Computed values

one vanadium atom on an unsupported, defect-free monolayer of InSe (at the saddle point for penetration through the sheet) was studied in r²SCAN+rVV10 (remark: the spin state depends on the k-mesh; the highest hop lies on one face, not in the crossing), where its Hirshfeld moment of V equals 3.73 μB and its net spin moment equals 5 μB.
the nickel–tantalum neutral-atom pair in isolation (lowest electronic state found, relative to the separated-atom limit) was studied in scalar-relativistic Hartree-Fock (remark: not checked against measurements), where its interaction energy (0.8 Å apart) equals 394.1 eV and its interaction energy (0.9 Å apart) equals 228.2 eV.
Within r²SCAN+rVV10//rev-vdW-DF2, the surface reaction SiHN(CH₃)₂_ads → SiN(CH₃)₂_ads + H_ads on NiSi(111), Ni/Si termination (remark: the same calculation in rev-vdW-DF2 missed its lab check) is found to have an activation barrier from the adsorbed reactant of 0.64 eV.
Cl-covered Pt(111) at a coverage of 5.0 Cl atoms/nm², starting from the clean surface (0.80 nm^2 surface supercell) was studied in r²SCAN+rVV10 (remark: from a provisional projection; r2SCAN+rVV10's magnetism here may be an artefact), where its mean Cl-Pt ICOHP (added Cl bonded to 2 Pt) equals -2.09 eV and its mean Cl-Pt bond order ICOBI (added Cl bonded to 2 Pt) equals 0.31.
Within rev-vdW-DF2, gaseous CuC9H19N2O, the monomer of Cu2(C9H19N2O)2 (C9H19N2O has SMILES CCOC(=NC(C)C)[N-]C(C)C) (from the crystal with space group P21/c, 2 formula units per primitive cell) is found to have a dipole moment of 1.17 D and a lowest harmonic wavenumber of 26 cm-1.
Within r²SCAN+rVV10, polar orthorhombic (Pca21) HfO2 with Ti on 9.38% of the cation sites (stress-free, one quasi-random Hf29Ti3O64 cell, uniform polarization reversal with the polar and spacer layers swapping roles) (remark: not checked against measurements) is found to have a switching barrier of 58.6 meV per formula unit, an energy of the reversed state relative to the start, with the dopants left in place of 0.1 meV per formula unit and a spontaneous polarization (half the charge switched along c) of 52.5 μC/cm².
gaseous MoOCp2 was studied in ωB97X-D3(BJ), where its dipole moment equals 2.94 D.
The reaction Ru(tmm)(CO)3 → Ru(tmm)(CO)2* + CO (Ru(tmm)(CO)3 = tricarbonyl(trimethylenemethane)ruthenium) at a full inhibitor layer of pivalic acid (bound by tBuCOOH + OH* → C5H9O2* + H2O; 0.7 per nm²) on methylated a-SiO₂ (SiOCH model) with 2.8 Si-CH₃ and 1.4 OH per nm² (lateral cell area 1.45 nm², under 10 Pa of gas) was studied in transition-state theory on ωB97M-V//r²SCAN+rVV10 (remark: not checked against measurements; a spectator ligand has slipped on or left its metal; from a constrained structure, not a true saddle; one patch of a glass that a learned potential made; the constraint may raise the top; the slab may have a lower form; the true top may be higher; with estimated vibrations), where its log10 of the rate constant of the reaction from the adsorbed state in s⁻¹ (250 °C) equals -6.7.
Within transition-state theory on rev-vdW-DF2//r²SCAN+rVV10, the reaction O-H* + InMe3 → O-InMe2* + CH4 (first ligand exchange) on anatase TiO₂(001) surface hydroxylated with 4.7 singly coordinated (terminal) OH per nm² (periodic surface cell, 1.28 nm²) (remark: r2SCAN+rVV10 missed its lab check on barriers) is found to have a log10 of the rate constant of crossing the barrier in s⁻¹ (from the adsorbed state, 400 °C) of 11.4.
Within HSE06, wurtzite GaN alloyed with Mg and Hf at 12.5% and 12.5% of the cation sites, respectively (zero pressure, one Ga₃₆Mg₆Hf₆N₄₈ SQS) (remark: not checked against measurements) is found to have a longitudinal sound speed along c at open circuit of 6.81 km/s.
V₂B₃ [Cmcm] (J ⟂ [001] within the (010) surface plane, single crystal, Fuchs-Sondheimer-type diffuse surfaces with p = 0) was studied in r²SCAN + a Boltzmann size-effect model (remark: not checked against measurements; its bulk resistivity comes from a calculation that missed its lab check), where its thin-film resistivity at 295 K (5 nm thick) equals 20.4 μΩ cm, its thin-film resistivity at 295 K (10 nm thick) equals 16.7 μΩ cm and its thin-film resistivity at 295 K (20 nm thick) equals 14.7 μΩ cm.
the Ni adatom on the Al-terminated (111) surface of CsCl-type NiAl (non-reconstructed surface, lowest-γ termination) was studied in r²SCAN + transition-state theory with r²SCAN vibrations (remark: this method missed its lab check on pure metals' adatoms; this ideal face wouldn't be stable in equilibrium), where its log10 of the defect's own diffusion coefficient in cm²/s at 300 °C equals -15.6.
the step BH₃* + Cl* → BH₂* + HCl* on Rh(111) with a preadsorbed Cl coverage of 4.0 nm⁻² (cell cross-section 1.01 nm^2) was studied in rev-vdW-DF2 (remark: this method missed its lab check on clean surfaces' barriers; only an estimate, as no saddle converged), where its activation barrier from the separately adsorbed reactants equals 0.99 eV.
MoO2Cl2 adsorbed on a full inhibitor layer of hexanethiol (bound by HexSH → C6H13* + S* + ½ H2; 2.6 per nm²), less one molecule per cell, on bare Mo(110) (1.54 nm² cell) was studied in transition-state theory on rev-vdW-DF2//r²SCAN+rVV10 (remark: not checked against measurements; the inhibitors move aside, over an unknown barrier; with estimated vibrations), where its Arrhenius activation energy of molecular desorption (400 °C) equals 4.04 eV, its log10 of the rate constant of molecular desorption in s⁻¹ (250 °C) equals -20.8, its log10 of the rate constant of molecular desorption in s⁻¹ (400 °C) equals -12.1 and its log10 of the rate constant of molecular desorption in s⁻¹ (550 °C) equals -6.6.
Within r2SCAN, Te_Ge at the (111) extrinsic stacking fault in germanium (Ge) [Fd3̄m] (net charge 0 e) (remark: not checked against measurements; the reference site may not be converged; a lower structure may be missing) is found to have a segregation energy (on the site nearest the fault plane, negative if bound) of -0.252 eV, a segregation energy (on the lowest site near the fault, negative if bound) of -0.253 eV and a change in the fault energy per 1% of sites (estimated for a dilute random solution) of -17.0 mJ/m².
The reaction PH3(g) → PH2* + H* (dissociative adsorption) at two bonded surface atoms (bare Si and bare Si) on otherwise H-saturated Si(110) (periodic surface cell, 1.25 nm²) was studied in transition-state theory on rev-vdW-DF2//r²SCAN+rVV10 (remark: r2SCAN+rVV10 missed its lab check on barriers), where its log10 of the rate constant of crossing the barrier in s⁻¹ (from the adsorbed state, 800 °C) equals 10.5 and its log10 of the rate constant of crossing the barrier in s⁻¹ (from the adsorbed state, 1000 °C) equals 10.9.